Simulation summary

At the r2SCAN level, La$_{2}$Zn$_{2}$Ga (space group C2/m, #12) shows an electron occupation of the 5d subshell per lanthanum atom of 2.5, an E$_{F}$-referenced center of mass of the occupied La 5d partial DOS of -1.70 eV, an electron occupation of the 4f subshell per lanthanum atom of 0.2, an E$_{F}$-referenced center of mass of the occupied La 4f partial DOS of -1.06 eV, an electron occupation of the 3d subshell per zinc atom of 9.9 and an E$_{F}$-referenced center of mass of the occupied Zn 3d partial DOS of -7.23 eV.

According to r2SCAN, AlTi$_{4}$Se$_{8}$ (space group F$\bar{4}$3m, #216) has an electron occupation of the 3p subshell per aluminum atom of 1.6, an electron occupation of the 3d subshell per titanium atom of 2.7, an E$_{F}$-referenced center of mass of the occupied Ti 3d partial DOS of -2.59 eV, an electron occupation of the 4p subshell per selenium atom of 4.6 and an E$_{F}$-referenced center of mass of the occupied Se 4p partial DOS of -3.36 eV.

According to r2SCAN+rVV10, LaCuTe$_{2}$ (space group P$\bar{4}$2$_{1}$m, #113) has an electron occupation of the 3d subshell per copper atom of 9.9, a band center ε_3d − E$_{VBM}$ of occupied Cu states of -1.67 eV, an electron occupation of the 5d subshell per lanthanum atom of 1.9, an electron occupation of the 4f subshell per lanthanum atom of 0.2, a band center ε_4f − E$_{VBM}$ of occupied La states of -1.29 eV and an electron occupation of the 5s subshell per tellurium atom of 1.7.

According to r2SCAN, Ag$_{8}$TeCl$_{6}$ (space group R$\bar{3}$, #148) has an electron occupation of the 3p subshell per chlorine atom of 5.6 and a band center ε_3p − E$_{VBM}$ of occupied Cl states of -3.51 eV.

According to r2SCAN+rVV10, K$_{4}$AuBr$_{3}$ (space group Cmmm, #65) has an electron occupation of the 3p subshell per potassium atom of 6.0, a band center ε_3p − E$_{VBM}$ of occupied K states of -12.46 eV, an electron occupation of the 5d subshell per gold atom of 9.9, a band center ε_5d − E$_{VBM}$ of occupied Au states of -1.09 eV, an electron occupation of the 4p subshell per bromine atom of 5.8 and a band center ε_4p − E$_{VBM}$ of occupied Br states of -1.56 eV.

At the r2SCAN level, MgCdP$_{2}$O$_{7}$ (space group C2, #5) shows an electron occupation of the 4d subshell per cadmium atom of 9.9, a band center ε_4d − E$_{VBM}$ of occupied Cd states of -6.05 eV, an electron occupation of the 3p subshell per phosphorus atom of 1.1, a band center ε_3p − E$_{VBM}$ of occupied P states of -5.41 eV, an electron occupation of the 2p subshell per oxygen atom of 5.1 and a band center ε_2p − E$_{VBM}$ of occupied O states of -2.96 eV.

At the r2SCAN level, Pd$_{6}$GaSb (space group P4/mmm, #123) shows an electron occupation of the 5s subshell per antimony atom of 1.6, an E$_{F}$-referenced center of mass of the occupied Sb 5s partial DOS of -9.75 eV, an electron occupation of the 5p subshell per antimony atom of 3.0 and an E$_{F}$-referenced center of mass of the occupied Sb 5p partial DOS of -4.91 eV.

According to r2SCAN+U, Ca$_{2}$NiIrO$_{6}$ (space group C2/m, #12) has an electron occupation of the 3d subshell per nickel atom of 8.1, a band center ε_3d − E$_{VBM}$ of occupied Ni states of -3.10 eV, an electron occupation of the 5d subshell per iridium atom of 6.1, a band center ε_5d − E$_{VBM}$ of occupied Ir states of -5.18 eV, an electron occupation of the 2p subshell per oxygen atom of 5.1 and a band center ε_2p − E$_{VBM}$ of occupied O states of -3.06 eV.

At the r2SCAN+rVV10 level, WMoTeSeS$_{2}$ (space group P3m1, #156) shows an electron occupation of the 5p subshell per tellurium atom of 4.0, an E$_{F}$-referenced center of mass of the occupied Te 5p partial DOS of -3.62 eV, an electron occupation of the 4p subshell per selenium atom of 4.2, an E$_{F}$-referenced center of mass of the occupied Se 4p partial DOS of -4.14 eV, an electron occupation of the 3p subshell per sulfur atom of 4.3 and an E$_{F}$-referenced center of mass of the occupied S 3p partial DOS of -4.67 eV.

According to r2SCAN+rVV10, Sr$_{2}$CaGeN (space group P4/mmm, #123) has an electron occupation of the 4s subshell per germanium atom of 1.8, an E$_{F}$-referenced center of mass of the occupied Ge 4s partial DOS of -7.04 eV, an electron occupation of the 4p subshell per germanium atom of 4.0, an E$_{F}$-referenced center of mass of the occupied Ge 4p partial DOS of -0.62 eV, an electron occupation of the 2p subshell per nitrogen atom of 4.9 and an E$_{F}$-referenced center of mass of the occupied N 2p partial DOS of -1.06 eV.

According to r2SCAN+U, CsNpF$_{6}$ (space group R$\bar{3}$, #148) has an electron occupation of the 2p subshell per fluorine atom of 5.4 and a band center ε_2p − E$_{VBM}$ of occupied F states of -3.27 eV.

At the r2SCAN level, Ba$_{2}$AgZn$_{3}$Ge$_{4}$ (space group P$\bar{4}$m2, #115) shows an electron occupation of the 4s subshell per germanium atom of 1.7, an E$_{F}$-referenced center of mass of the occupied Ge 4s partial DOS of -8.18 eV, an electron occupation of the 4p subshell per germanium atom of 3.6 and an E$_{F}$-referenced center of mass of the occupied Ge 4p partial DOS of -2.39 eV.

According to r2SCAN, ferroelectric monopotassium phosphate has an electron occupation of the 2p subshell per oxygen atom of 5.1 and a band center ε_2p − E$_{VBM}$ of occupied O states of -2.48 eV.

According to r2SCAN, CaLa$_{2}$Pd$_{9}$ (space group P4/mmm, #123) has an electron occupation of the 5d subshell per lanthanum atom of 2.2, an E$_{F}$-referenced center of mass of the occupied La 5d partial DOS of -2.93 eV, an electron occupation of the 4f subshell per lanthanum atom of 0.3, an E$_{F}$-referenced center of mass of the occupied La 4f partial DOS of -2.31 eV, an electron occupation of the 4d subshell per palladium atom of 9.4 and an E$_{F}$-referenced center of mass of the occupied Pd 4d partial DOS of -2.43 eV.

According to r2SCAN, Ba$_{3}$GeO$_{5}$ (space group P$\bar{4}$3m, #215) has an electron occupation of the 5p subshell per barium atom of 5.9, a band center ε_5p − E$_{VBM}$ of occupied Ba states of -11.51 eV, an electron occupation of the 4s subshell per germanium atom of 0.5, a band center ε_4s − E$_{VBM}$ of occupied Ge states of -6.94 eV, an electron occupation of the 4p subshell per germanium atom of 1.0 and a band center ε_4p − E$_{VBM}$ of occupied Ge states of -4.23 eV.

According to r2SCAN+rVV10, PdTe$_{2}$Se$_{4}$I$_{2}$ (space group P$\bar{1}$, #2) has an electron occupation of the 4p subshell per selenium atom of 4.1, a band center ε_4p − E$_{VBM}$ of occupied Se states of -2.91 eV, an electron occupation of the 5p subshell per iodine atom of 5.3 and a band center ε_5p − E$_{VBM}$ of occupied I states of -2.00 eV.

According to r2SCAN, NaTl3Mo2O8 (space group P-3m1) has an electron occupation of the 6s subshell per thallium atom of 1.9, a band center ε_6s − E$_{VBM}$ of occupied Tl states of -2.70 eV, an electron occupation of the 6p subshell per thallium atom of 0.5, a band center ε_6p − E$_{VBM}$ of occupied Tl states of -2.98 eV, an electron occupation of the 4d subshell per molybdenum atom of 3.5 and a band center ε_4d − E$_{VBM}$ of occupied Mo states of -4.08 eV.

At the r2SCAN+rVV10 level, C$_{10}$H$_{12}$N$_{2}$O$_{6}$SZn (space group C2/c, #15) shows an electron occupation of the 2p subshell per nitrogen atom of 3.6, a band center ε_2p − E$_{VBM}$ of occupied N states of -4.22 eV, an electron occupation of the 1s subshell per hydrogen atom of 0.6, a band center ε_1s − E$_{VBM}$ of occupied H states of -5.95 eV, an electron occupation of the 3d subshell per zinc atom of 10 and a band center ε_3d − E$_{VBM}$ of occupied Zn states of -3.86 eV.

According to r2SCAN, Pd14PtTe (space group Amm2) has an electron occupation of the 5p subshell per tellurium atom of 3.6 and an E$_{F}$-referenced center of mass of the occupied Te 5p partial DOS of -5.89 eV.

According to r2SCAN, Fr$_{3}$RhF$_{6}$ (space group Fm$\bar{3}$m, #225) has an electron occupation of the 4d subshell per rhodium atom of 7.1, a band center ε_4d − E$_{VBM}$ of occupied Rh states of -1.66 eV, an electron occupation of the 2p subshell per fluorine atom of 5.7 and a band center ε_2p − E$_{VBM}$ of occupied F states of -3.96 eV.

According to r2SCAN+rVV10, C$_{17}$H$_{16}$INO$_{2}$ (space group P2$_{1}$, #4) has an electron occupation of the 2p subshell per nitrogen atom of 3.7, a band center ε_2p − E$_{VBM}$ of occupied N states of -5.84 eV, an electron occupation of the 5p subshell per iodine atom of 5.0 and a band center ε_5p − E$_{VBM}$ of occupied I states of -1.66 eV.

At the r2SCAN level, Pd$_{3}$Pt (space group I4/mmm, #139) shows an electron occupation of the 4d subshell per palladium atom of 9.2, an E$_{F}$-referenced center of mass of the occupied Pd 4d partial DOS of -2.72 eV, an electron occupation of the 5d subshell per platinum atom of 8.9 and an E$_{F}$-referenced center of mass of the occupied Pt 5d partial DOS of -3.01 eV.

According to r2SCAN+U, Fr$_{2}$NiMnF$_{6}$ (space group R3m, #160) has an electron occupation of the 3d subshell per nickel atom of 8.2, a band center ε_3d − E$_{VBM}$ of occupied Ni states of -2.63 eV, an electron occupation of the 3d subshell per manganese atom of 5.1, a band center ε_3d − E$_{VBM}$ of occupied Mn states of -1.63 eV, an electron occupation of the 2p subshell per fluorine atom of 5.8 and a band center ε_2p − E$_{VBM}$ of occupied F states of -3.40 eV.

According to r2SCAN+U, Co$_{2}$CrO$_{5}$ (space group C2/c, #15) has an electron occupation of the 3d subshell per cobalt atom of 7.1, a band center ε_3d − E$_{VBM}$ of occupied Co states of -2.70 eV, an electron occupation of the 3d subshell per chromium atom of 4.0, a band center ε_3d − E$_{VBM}$ of occupied Cr states of -3.09 eV, an electron occupation of the 2p subshell per oxygen atom of 4.9 and a band center ε_2p − E$_{VBM}$ of occupied O states of -3.93 eV.

According to r2SCAN+rVV10, La5PtSb2 (space group Pbam) has an electron occupation of the 5d subshell per lanthanum atom of 2.2, an E$_{F}$-referenced center of mass of the occupied La 5d partial DOS of -1.93 eV, an electron occupation of the 4f subshell per lanthanum atom of 0.1, an E$_{F}$-referenced center of mass of the occupied La 4f partial DOS of -1.89 eV, an electron occupation of the 5d subshell per platinum atom of 8.7 and an E$_{F}$-referenced center of mass of the occupied Pt 5d partial DOS of -3.89 eV.

At the r2SCAN level, Pd$_{5}$SbSe (space group P4/mmm, #123) shows an electron occupation of the 4p subshell per selenium atom of 4.3 and an E$_{F}$-referenced center of mass of the occupied Se 4p partial DOS of -5.48 eV.

According to r2SCAN, YScTi2Ge2 (space group P4mm) has an electron occupation of the 4d subshell per yttrium atom of 2.1, an E$_{F}$-referenced center of mass of the occupied Y 4d partial DOS of -2.01 eV, an electron occupation of the 3d subshell per scandium atom of 1.8, an E$_{F}$-referenced center of mass of the occupied Sc 3d partial DOS of -1.46 eV, an electron occupation of the 3d subshell per titanium atom of 2.9 and an E$_{F}$-referenced center of mass of the occupied Ti 3d partial DOS of -1.42 eV.

At the r2SCAN+U level, BaGdFe$_{2}$O$_{5}$ (space group Pmma, #51) shows an electron occupation of the 3d subshell per iron atom of 6.0, a band center ε_3d − E$_{VBM}$ of occupied Fe states of -4.81 eV, an electron occupation of the 2p subshell per oxygen atom of 5.1 and a band center ε_2p − E$_{VBM}$ of occupied O states of -3.61 eV.

According to r2SCAN, Cd(NO3)(OH) (space group P21/c) has an electron occupation of the 2p subshell per oxygen atom of 4.7 and a band center ε_2p − E$_{VBM}$ of occupied O states of -2.97 eV.

At the r2SCAN level, BaRhIn$_{5}$ (space group P4/mmm, #123) shows an electron occupation of the 5p subshell per barium atom of 5.9, an E$_{F}$-referenced center of mass of the occupied Ba 5p partial DOS of -13.16 eV, an electron occupation of the 4d subshell per rhodium atom of 8.5, an E$_{F}$-referenced center of mass of the occupied Rh 4d partial DOS of -2.15 eV, an electron occupation of the 5s subshell per indium atom of 1.3 and an E$_{F}$-referenced center of mass of the occupied In 5s partial DOS of -5.13 eV.

At the r2SCAN level, YRu$_{4}$B$_{4}$ (space group I4$_{1}$/acd, #142) shows an electron occupation of the 4d subshell per yttrium atom of 1.9, an E$_{F}$-referenced center of mass of the occupied Y 4d partial DOS of -2.89 eV, an electron occupation of the 4d subshell per ruthenium atom of 7.2, an E$_{F}$-referenced center of mass of the occupied Ru 4d partial DOS of -2.82 eV, an electron occupation of the 2p subshell per boron atom of 2.4 and an E$_{F}$-referenced center of mass of the occupied B 2p partial DOS of -4.22 eV.

At the r2SCAN level, Tb$_{6}$Ni$_{2}$Sn (space group Immm, #71) shows an electron occupation of the 5d subshell per terbium atom of 2.1, an E$_{F}$-referenced center of mass of the occupied Tb 5d partial DOS of -1.66 eV, an electron occupation of the 3d subshell per nickel atom of 8.8, an E$_{F}$-referenced center of mass of the occupied Ni 3d partial DOS of -2.12 eV, an electron occupation of the 5s subshell per tin atom of 1.4 and an E$_{F}$-referenced center of mass of the occupied Sn 5s partial DOS of -7.76 eV.